When B11 TiAg in P4/nmm (+2.4% uniaxial strain along [110], other dimensions held) is calculated with DFT-PBEsol, the lowest optical phonon at the zone centre (negative if imaginary) is 91.15 cm⁻¹.
When BaIPb in R-3m, No. 166 is calculated with r²SCAN+D3(BJ), the lowest optical phonon at the zone centre (negative if imaginary) is 36.36 cm⁻¹.
When Ge3SiVW in Amm2, No. 38 is calculated with PET-OMAD-S (machine-learned potential), the lowest optical phonon at the zone centre (negative if imaginary) is 145.8 cm⁻¹.
When TiCu2Si in P4/mmm is calculated with hybrid DFT (HSE06) (remark: doubtful: it relaxed to a cell whose proportions differ from the given one's by over 8%), the lowest optical phonon at the zone centre (negative if imaginary) is 115.5 cm⁻¹.